DFT results

r2SCAN+rVV10 gives Pca21 ZrO2(100) on Fm-3m ZrN(100) (remark: this method missed its lab check) a bulk-crystal DC dielectric constant of the film material in the thickness direction of 21.5 and a clamped-ion bulk permittivity of the film material in the film thickness direction of 4.96.
r2SCAN+rVV10 predicts that tetragonal LaOF(100) on top of cubic NiAl(110) (remark: this method missed its lab check) has a bulk-crystal DC dielectric constant of the film material in the thickness direction of 14.9 and a clamped-ion bulk permittivity of the film material in the film thickness direction of 3.55.
r2SCAN+rVV10 predicts that monoclinic ScAl3N4(010) on top of cubic Ag(111) (remark: this method missed its lab check) has a bulk-crystal DC dielectric constant of the film material in the thickness direction of 9.08 and a clamped-ion bulk permittivity of the film material in the film thickness direction of 4.82.
r2SCAN+rVV10 predicts that tetragonal HfO2(001) (distorted by relaxation) on top of cubic HfN(100) (remark: this method missed its lab check) has a bulk-crystal DC dielectric constant of the film material in the thickness direction of 16.9 and a clamped-ion bulk permittivity of the film material in the film thickness direction of 4.48.
r2SCAN+rVV10 predicts that cubic HfO2(111) (distorted by relaxation) on top of ML InSe (remark: this method missed its lab check) has a bulk-crystal DC dielectric constant of the film material in the thickness direction of 31.9 and a clamped-ion bulk permittivity of the film material in the film thickness direction of 4.93.
r2SCAN+rVV10 predicts that orthorhombic Si2N2O(100) on top of tetragonal TiAl(101) (remark: this method missed its lab check) has a bulk-crystal DC dielectric constant of the film material in the thickness direction of 5.38 and a clamped-ion bulk permittivity of the film material in the film thickness direction of 3.03.
r2SCAN+rVV10 gives tetragonal Zr3GeO8(001) on top of cubic Mo(100) (remark: this method missed its lab check) a bulk-crystal DC dielectric constant of the film material in the thickness direction of 15.7 and a clamped-ion bulk permittivity of the film material in the film thickness direction of 4.56.
r2SCAN+rVV10 gives cubic SrF2(111) on top of hexagonal WN(10-10) (remark: this method missed its lab check) a bulk-crystal DC dielectric constant of the film material in the thickness direction of 6.49 and a clamped-ion bulk permittivity of the film material in the film thickness direction of 2.18.
r2SCAN+rVV10 gives Cm ScAl3N4(010) on Fm-3m Au(111) (remark: this method missed its lab check) a bulk-crystal DC dielectric constant of the film material in the thickness direction of 9.08 and a clamped-ion bulk permittivity of the film material in the film thickness direction of 4.82.
r2SCAN+rVV10 predicts that cubic SrF2(110) on top of cubic Ta(110) (remark: this method missed its lab check) has a bulk-crystal DC dielectric constant of the film material in the thickness direction of 6.49 and a clamped-ion bulk permittivity of the film material in the film thickness direction of 2.18.
r2SCAN+rVV10 predicts that SiO2(100) (I-42d) on top of cubic NiAl(110) (remark: this method missed its lab check) has a bulk-crystal DC dielectric constant of the film material in the thickness direction of 3.75 and a clamped-ion bulk permittivity of the film material in the film thickness direction of 2.20.
r2SCAN+rVV10 predicts that P3221 SiO2(10-10) on Pm-3m RuAl(110) (remark: this method missed its lab check) has a bulk-crystal DC dielectric constant of the film material in the thickness direction of 4.51 and a clamped-ion bulk permittivity of the film material in the film thickness direction of 2.43.
r2SCAN+rVV10 predicts that tetragonal HfSiO4(101) on top of ML MoS2 (remark: this method missed its lab check) has a bulk-crystal DC dielectric constant of the film material in the thickness direction of 11.4 and a clamped-ion bulk permittivity of the film material in the film thickness direction of 3.77.
r2SCAN+rVV10 predicts that rhombohedral YOF(0001) on top of cubic ZrN(100) (remark: this method missed its lab check) has a bulk-crystal DC dielectric constant of the film material in the thickness direction of 11.3 and a clamped-ion bulk permittivity of the film material in the film thickness direction of 3.11.
r2SCAN+rVV10 predicts that cubic SrF2(111) on top of tetragonal WSi2(110) (remark: this method missed its lab check) has a bulk-crystal DC dielectric constant of the film material in the thickness direction of 6.49 and a clamped-ion bulk permittivity of the film material in the film thickness direction of 2.18.
r2SCAN+rVV10 predicts that tetragonal MgF2(100) on top of cubic Ag(100) (remark: this method missed its lab check) has a bulk-crystal DC dielectric constant of the film material in the thickness direction of 5.29 and a clamped-ion bulk permittivity of the film material in the film thickness direction of 1.96.
r2SCAN+rVV10 gives tetragonal MgF2(110) on top of cubic TaN(100) (remark: this method missed its lab check) a bulk-crystal DC dielectric constant of the film material in the thickness direction of 5.29 and a clamped-ion bulk permittivity of the film material in the film thickness direction of 1.96.
r2SCAN+rVV10 gives tetragonal LaOF(101) on top of cubic Ir(111) (remark: this method missed its lab check) a bulk-crystal DC dielectric constant of the film material in the thickness direction of 13.5 and a clamped-ion bulk permittivity of the film material in the film thickness direction of 3.42.
r2SCAN+rVV10 predicts that monoclinic ScAl3N4(010) on top of hexagonal Ti(10-11), which rearranged (remark: this method missed its lab check) has a bulk-crystal DC dielectric constant of the film material in the thickness direction of 9.08 and a clamped-ion bulk permittivity of the film material in the film thickness direction of 4.82.
r2SCAN+rVV10 predicts that trigonal La2O3(0001) on top of cubic Pt(100) (remark: this method missed its lab check) has a bulk-crystal DC dielectric constant of the film material in the thickness direction of 24.9 and a clamped-ion bulk permittivity of the film material in the film thickness direction of 4.42.
r2SCAN+rVV10 gives orthorhombic LaScO3(100) on top of cubic NiAl(110) (remark: this method missed its lab check) a bulk-crystal DC dielectric constant of the film material in the thickness direction of 28.2 and a clamped-ion bulk permittivity of the film material in the film thickness direction of 4.65.
r2SCAN+rVV10 predicts that cubic LaAlO3(110) (distorted by relaxation) on top of cubic Cu(111) (remark: this method missed its lab check) has a bulk-crystal DC dielectric constant of the film material in the thickness direction of 29.5 and a clamped-ion bulk permittivity of the film material in the film thickness direction of 4.48.
r2SCAN+rVV10 predicts that tetragonal LaOBr(001) on top of hexagonal Ti(0001) (remark: this method missed its lab check) has a bulk-crystal DC dielectric constant of the film material in the thickness direction of 11.1 and a clamped-ion bulk permittivity of the film material in the film thickness direction of 4.27.
r2SCAN+rVV10 predicts that P31c Si3N4(10-10) on Fm-3m Pd(110) (remark: this method missed its lab check) has a bulk-crystal DC dielectric constant of the film material in the thickness direction of 7.84 and a clamped-ion bulk permittivity of the film material in the film thickness direction of 4.07.
r2SCAN+rVV10 predicts that orthorhombic Si2N2O(010) on top of cubic Ta(100) (remark: this method missed its lab check) has a bulk-crystal DC dielectric constant of the film material in the thickness direction of 6.12 and a clamped-ion bulk permittivity of the film material in the film thickness direction of 3.27.
r2SCAN+rVV10 gives orthorhombic ZrO2(110) on top of cubic NiAl(110) (remark: this method missed its lab check) a bulk-crystal DC dielectric constant of the film material in the thickness direction of 24.4 and a clamped-ion bulk permittivity of the film material in the film thickness direction of 5.11.
r2SCAN+rVV10 gives orthorhombic PbZrO3(001) (distorted by relaxation) on top of hexagonal WC(10-10) (remark: this method missed its lab check) a bulk-crystal DC dielectric constant of the film material in the thickness direction of 89.1 and a clamped-ion bulk permittivity of the film material in the film thickness direction of 5.72.
r2SCAN+rVV10 gives Pmc21 ScAlN2(110) on Fm-3m Pd(110) (remark: this method missed its lab check) a bulk-crystal DC dielectric constant of the film material in the thickness direction of 10.3 and a clamped-ion bulk permittivity of the film material in the film thickness direction of 5.37.
r2SCAN+rVV10 gives P4/nmm LaOCl(001) on Fm-3m Rh(100) (remark: this method missed its lab check) a bulk-crystal DC dielectric constant of the film material in the thickness direction of 10.5 and a clamped-ion bulk permittivity of the film material in the film thickness direction of 3.95.
r2SCAN+rVV10 predicts that trigonal Mg(OH)2(0001) on top of tetragonal WSi2(001) (remark: this method missed its lab check) has a bulk-crystal DC dielectric constant of the film material in the thickness direction of 4.10 and a clamped-ion bulk permittivity of the film material in the film thickness direction of 2.56.
r2SCAN+rVV10 gives tetragonal ZrO2(001) on top of cubic Cu(100) (remark: this method missed its lab check) a bulk-crystal DC dielectric constant of the film material in the thickness direction of 18.1 and a clamped-ion bulk permittivity of the film material in the film thickness direction of 4.73.
r2SCAN+rVV10 gives hexagonal Si3N4(0001) on top of cubic NiSi2(111) (remark: this method missed its lab check) a bulk-crystal DC dielectric constant of the film material in the thickness direction of 7.77 and a clamped-ion bulk permittivity of the film material in the film thickness direction of 4.09.